N at the Σ19 (116)[1-10] symmetric tilt grain boundary in bcc Mo, one impurity atom per 0.61 nm² by DFT-PBEsol (remark: only its sign in r2SCAN was checked against measurements) -> free-surface minus interface segregation energy per solute atom (Rice-Wang, negative = embrittling), with the most stable site on either fracture surface -0.76 eV